DFT results

## SrN (space group #12)
r²SCAN results
DOS near E_F (about ±0.4 eV): 0.450 states/eV per atom

## Zr2Sb (space group P4/nmm)
PBEsol results
DOS near E_F (about ±0.4 eV): 0.666 states/eV per atom
max. Γ phonon freq. (computed cell): 270.1 cm⁻¹

## V₂SnWS₈ (space group #25)
PBEsol+SOC results
DOS near E_F (about ±0.4 eV): 0.494 states/eV per atom
highest spin magnetic moment among all atomic sites: 0.942 Bohr magnetons
maximum absolute site-resolved orbital moment m_orb: 0.006 Bohr magnetons

## SrGe (space group P21/m)
HSE06 results
DOS near E_F (about ±0.4 eV): 0.296 states/eV per atom

## BaRu₂P₂ (space group #69)
r2SCAN+SOC results
DOS near E_F (about ±0.4 eV): 0.326 states/eV per atom

## InGa₂N₂Sb (space group #1)
HSE06 results
DOS near E_F (about ±0.4 eV): 0.142 states/eV per atom

## In₇SnPb (space group #149)
HSE06 results
DOS near E_F (about ±0.4 eV): 0.412 states/eV per atom
max. Γ phonon freq. (computed cell): 101.3 cm⁻¹
ΔE_mix vs. P-31m In₇Sn₂ and P-31m In₇Pb₂: 1.190 meV atom⁻¹

## TaRu (space group #65)
TM results
DOS near E_F (about ±0.4 eV): 0.829 states/eV per atom

## K₂SrLa₃Ca₆ (space group #107)
HISS results
DOS near E_F (about ±0.4 eV): 1.004 states/eV per atom

## Pt₅Sn (space group #12)
r²SCAN results
DOS near E_F (about ±0.4 eV): 0.736 states/eV per atom
max. Γ phonon freq. (computed cell): 183.9 cm⁻¹

## TaAu (space group Pm-3m), 1 + 1 superlattice
rMS-RPBEl results
DOS near E_F (about ±0.4 eV): 1.137 states/eV per atom

## PbSi₂CGe₂ (space group #8)
r2SCAN+SOC results
DOS near E_F (about ±0.4 eV): 0.051 states/eV per atom

## Sn4Ge7Si (space group P3m1)
vdW-DF-cx results
DOS near E_F (about ±0.4 eV): 0.155 states/eV per atom

## Nb₈AgPd₃ (space group #12)
PBEsol results
DOS near E_F (about ±0.4 eV): 0.709 states/eV per atom
G_VRH: 72.48 GPa
Hill Young's modulus E_H: 193.4 GPa
max. Γ phonon freq. (computed cell): 247.1 cm⁻¹
ΔE_mix vs. Fmmm Nb₂Pd and Fmmm Nb₂Ag: -0.471 meV atom⁻¹
Poisson's ratio (Voigt–Reuss–Hill average): 0.334

## Sc₉Ni₂Pd (space group #71)
LDA results
DOS near E_F (about ±0.4 eV): 1.138 states/eV per atom

## ordered Ta₀.₂Nb₀.₈ (space group #87)
BEEF-vdW results
DOS near E_F (about ±0.4 eV): 1.444 states/eV per atom

## V₄Ni (space group #69)
SCAN+rVV10 results
DOS near E_F (about ±0.4 eV): 1.245 states/eV per atom

## ordered In₁.₅Al₁.₅NAs₂ (space group #156)
PBEsol results
DOS near E_F (about ±0.4 eV): 0.070 states/eV per atom
G_VRH: 35.17 GPa
Hill Young's modulus E_H: 91.83 GPa
C11: 130.9 GPa
C12: 51.70 GPa
C13: 46.74 GPa

## Ta3P5 (space group Cmcm), -1.5% biaxial strain in the (010) plane
r²SCAN results
DOS near E_F (about ±0.4 eV): 0.519 states/eV per atom
E_strained − E_unstrained: 5.316 meV atom⁻¹
⟨σ_∥⟩ (tension positive): -2.916 GPa

## TiGe (space group #11)
PBEsol results
DOS near E_F (about ±0.4 eV): 0.525 states/eV per atom
max. Γ phonon freq. (computed cell): 312.2 cm⁻¹

## Mo₄Ir₃Rh (space group #139)
revTPSS results
DOS near E_F (about ±0.4 eV): 0.613 states/eV per atom

## FePd₂Cu (space group #69)
vdW-DF-cx results
DOS near E_F (about ±0.4 eV): 0.610 states/eV per atom
near-E_F spin polarization: -57.44 %
highest spin magnetic moment among all atomic sites: 3.149 Bohr magnetons

## theta-MnN, uniaxial strain ε = -1.5% along [110]
AM05 results
DOS near E_F (about ±0.4 eV): 0.463 states/eV per atom
highest spin magnetic moment among all atomic sites: 3.123 Bohr magnetons
lab value: unstrained MnN (θ, tetragonally distorted rocksalt, I4/mmm): ordered moment = 3.3 μB (for Mn, 298 K, neutron powder diffraction)

## AgScAu2Si2 (space group Amm2)
r²SCAN results
DOS near E_F (about ±0.4 eV): 0.272 states/eV per atom
max. Γ phonon freq. (computed cell): 341.1 cm⁻¹